Calculated properties

Calculations on the reaction Ru(EtCp)* + H2 → RuH(EtCp)* + H* (with that H on an atom that held the fragment) on amorphous Si3N4 with 4.3 NH2 and 4.3 NH per nm², carrying the product of N-H* + Ru(EtCp)(dmpd) → N-Ru(EtCp)* + Hdmpd (supercell area 1.16 nm², p_gas = 10 Pa) with transition-state theory on rev-vdW-DF2//r2SCAN+rVV10 (remark: not checked against measurements; a higher saddle may lie on the way; an unconfirmed saddle; from a constrained structure, not a true saddle; includes a rearrangement of the surface; its edge-sharing tetrahedra may be unusually reactive; one patch of a glass that a learned potential made; the precursor's own reaction is doubtful; the product can fall back, so it assumes a further step that takes 1 s; the reference surface relaxed to a lower form; the slab has a lower form) yield a log10 of the site-normalized net reaction rate in s⁻¹ at 150 °C, with competing channels neglected of -10.3, a log10 of the site-normalized net reaction rate in s⁻¹ at 250 °C, with competing channels neglected of -10.4, a log10 of the site-normalized net reaction rate in s⁻¹ at 350 °C, with competing channels neglected of -10.5 and a log10 of the site-normalized net reaction rate in s⁻¹ at 450 °C, with competing channels neglected of -10.6.
With transition-state theory on rev-vdW-DF2//r2SCAN+rVV10, we obtain for the reaction Hf(NMe2)4 → C8H23HfN4* + H* (by C-H scission; Hf(NMe2)4 = tetrakis(dimethylamido)hafnium) at a full inhibitor layer of trimethoxy(propyl)silane (bound by Si(nPr)(OMe)3 → SiC5H13O2* + CH2O* + ½ H2; 2.0 per nm²) on Mo (110), bare (supercell area 1.54 nm², p_gas = 10 Pa) (remark: not checked against measurements; assumes that the H is carried off; the inhibitors move aside, over an unknown barrier; with estimated vibrations) a log10 of the site-normalized net reaction rate in s⁻¹ at 150 °C, with competing channels neglected of -10.9, a log10 of the site-normalized net reaction rate in s⁻¹ at 250 °C, with competing channels neglected of -10.0 and a log10 of the site-normalized net reaction rate in s⁻¹ at 350 °C, with competing channels neglected of -9.3.
Calculations on the reaction O-H* + ZnEt2 → O-ZnEt* + C2H6 (ZnEt2 = diethylzinc) at a full inhibitor layer of (dimethylamino)trimethylsilane (bound by SiMe3(NMe2) + H* → SiC3H9* + C2H7N; 2.8 per nm²), less one molecule per cell, on a-SiO₂ with an OH site density of 4.1 sites/nm² (supercell area 1.45 nm², p_gas = 10 Pa) with transition-state theory on optB88-vdW//r2SCAN+rVV10 (remark: not checked against measurements; one patch of a glass that a learned potential made; the slab has a lower form; with estimated vibrations) yield a log10 of the site-normalized net reaction rate in s⁻¹ at 150 °C, with competing channels neglected of -1.7, a log10 of the site-normalized net reaction rate in s⁻¹ at 250 °C, with competing channels neglected of -1.5 and a log10 of the site-normalized net reaction rate in s⁻¹ at 350 °C, with competing channels neglected of -1.4.
With transition-state theory on r2SCAN+rVV10, we obtain for the reaction [C2H5O]* + MoCl5 → Cl* + [C2H5O]MoCl4 at a full inhibitor layer of ethanol (bound by EtOH → C2H5O* + ½ H2; 6.7 per nm²), less one molecule per cell, on bare TiN(100) slab (supercell area 1.78 nm², p_gas = 10 Pa) (remark: not checked against measurements; no saddle was found; the adsorbed product is only the whole precursor, with a bridging ligand; the products lie above the transition state; with estimated vibrations) a log10 of the site-normalized net reaction rate in s⁻¹ at 250 °C, with competing channels neglected of -6.1, a log10 of the site-normalized net reaction rate in s⁻¹ at 400 °C, with competing channels neglected of -0.1 and a log10 of the site-normalized net reaction rate in s⁻¹ at 550 °C, with competing channels neglected of 3.5.
With transition-state theory on r2SCAN+rVV10, we obtain for the reaction Mo(CO)6 → Mo(CO)5* + CO at a full inhibitor layer of (dimethylamino)dimethyl(octyl)silane (bound by SiMe2(nOct)(NMe2) + H* → SiC10H23* + C2H7N; 2.7 per nm²), less one molecule per cell, on amorphous Al2O3 with 7.2 OH per nm² (1.11 nm² cell, gas at 10 Pa) (remark: not checked against measurements; an unconfirmed saddle; one patch of a glass that a learned potential made; the separated products may be too high; the slab has a lower form; with estimated vibrations) a log10 of the site-normalized net reaction rate in s⁻¹ at 150 °C, with competing channels neglected of -14.5, a log10 of the site-normalized net reaction rate in s⁻¹ at 250 °C, with competing channels neglected of -11.8 and a log10 of the site-normalized net reaction rate in s⁻¹ at 350 °C, with competing channels neglected of -9.9.
Calculations on the reaction HfCp2Me2 → Hf(C5H5)2Me* + Me* (HfCp2Me2 = bis(cyclopentadienyl)dimethylhafnium) at a full inhibitor layer of ethanol (bound by EtOH → C2H5O* + ½ H2; 6.7 per nm²) on W (110), bare (supercell area 1.48 nm², p_gas = 10 Pa) with transition-state theory on optB88-vdW//r2SCAN+rVV10 (remark: not checked against measurements; a product has no bond to the surface, and might desorb; its electronic state is in doubt; the inhibitors move aside, over an unknown barrier; with estimated vibrations) yield a log10 of the site-normalized net reaction rate in s⁻¹ at 150 °C, with competing channels neglected of -37.3, a log10 of the site-normalized net reaction rate in s⁻¹ at 250 °C, with competing channels neglected of -30.9 and a log10 of the site-normalized net reaction rate in s⁻¹ at 350 °C, with competing channels neglected of -26.6.
Calculations on the reaction O-H* + MoO2Br2 → O-MoOBr2(OH)* on amorphous HfO2 with 6.7 OH per nm² (1.19 nm² cell, gas at 10 Pa) with transition-state theory on HSE06-D3(BJ)//r2SCAN+rVV10 (remark: r2SCAN+rVV10 missed its lab check on sticking probabilities; one patch of a glass that a learned potential made; the product can fall back, so it assumes a further step that takes 1 s) yield a log10 of the site-normalized net reaction rate in s⁻¹ at 150 °C, with competing channels neglected of -2.4, a log10 of the site-normalized net reaction rate in s⁻¹ at 250 °C, with competing channels neglected of -1.9, a log10 of the site-normalized net reaction rate in s⁻¹ at 350 °C, with competing channels neglected of -1.5 and a log10 of the site-normalized net reaction rate in s⁻¹ at 450 °C, with competing channels neglected of -2.0.
Calculations on the reaction HfCp(NMe2)3 → Hf(C5H5)(NMe2)2* + NMe2* (HfCp(NMe2)3 = (cyclopentadienyl)tris(dimethylamido)hafnium) at a full inhibitor layer of aniline (bound by aniline → C6H6N* + ½ H2; 1.9 per nm²) on Ru (0001), bare (supercell area 1.57 nm², p_gas = 10 Pa) with transition-state theory on r2SCAN+rVV10 (remark: not checked against measurements; an unconfirmed saddle; with estimated vibrations) yield a log10 of the site-normalized net reaction rate in s⁻¹ at 150 °C, with competing channels neglected of -19.7, a log10 of the site-normalized net reaction rate in s⁻¹ at 250 °C, with competing channels neglected of -17.3 and a log10 of the site-normalized net reaction rate in s⁻¹ at 350 °C, with competing channels neglected of -15.6.
With transition-state theory on HSE06-D3(BJ)//r2SCAN+rVV10, we obtain for the reaction C4H9O2* + H2 → C4H10O2 + H* at a full inhibitor layer of butanal (bound by butanal + H* → C4H9O*; 3.0 per nm²) on hydroxylated m-ZrO₂(1̄11) with 4.5 × 10¹⁴ bridging OH/cm² (supercell area 1.33 nm², p_gas = 10 Pa) (remark: r2SCAN+rVV10 missed its lab check on layers' densities and losses; the reference surface relaxed to a lower form) a log10 of the site-normalized net reaction rate in s⁻¹ at 150 °C, with competing channels neglected of -22.6, a log10 of the site-normalized net reaction rate in s⁻¹ at 250 °C, with competing channels neglected of -16.7, a log10 of the site-normalized net reaction rate in s⁻¹ at 350 °C, with competing channels neglected of -12.7 and a log10 of the site-normalized net reaction rate in s⁻¹ at 450 °C, with competing channels neglected of -9.9.
With transition-state theory on r2SCAN+rVV10, we obtain for the reaction O-H* + MoO2Cl2 → O-MoO2Cl* + HCl at a full inhibitor layer of ethanol (bound by EtOH + OH* → C2H5O* + H2O; 4.7 per nm²), less one molecule per cell, on a-Ta₂O₅ with an OH site density of 4.7 sites/nm² (supercell area 1.27 nm², p_gas = 10 Pa) (remark: not checked against measurements; from a constrained structure, not a true saddle; one patch of a glass that a learned potential made; the products lie above the transition state; the slab has a lower form; with estimated vibrations) a log10 of the site-normalized net reaction rate in s⁻¹ at 250 °C, with competing channels neglected of 2.9, a log10 of the site-normalized net reaction rate in s⁻¹ at 400 °C, with competing channels neglected of 2.6 and a log10 of the site-normalized net reaction rate in s⁻¹ at 550 °C, with competing channels neglected of 2.4.